DFT results

compound & space group & functional & remark & maximum zone-center phonon frequency (no LO-TO splitting) [cm⁻¹] \\
\hline
rhombohedral MoAu3 & R-3m & EAM (force field) & without LO-TO splitting & 156 \\